DFT results

At the DFT-r2SCAN level, the (11-20) facet of rhombohedral gallium(III) sulfide (Ga2S3) [R-3] (9.3 Å thick) (remark: doubtful: the cells may differ in a second way, such as a distortion that only some of them made, so their differences needn't come from the stated change) shows an electron affinity of 5.14 eV.